NiF3 (R-3, #148), (11-20) slab, slab thickness = 7.2 Å by DFT-r2SCAN → electron affinity 8.7 eV
Ca2SCl2 (R-3m, #166), atomically thin sheet, 1-layer-thick film by rev-vdW-DF2 → electron affinity 3.6 eV